Computed values

* C7H6FN3O4S2 (P1, No. 1), +1.2% biaxial strain in the (001) plane: r2SCAN+D3(BJ) volume 11.1 Å³ per atom
* Cu4Ag2Al9 (P-1): EAM (force field) (remark: without LO-TO splitting) highest zone-center phonon 289 cm⁻¹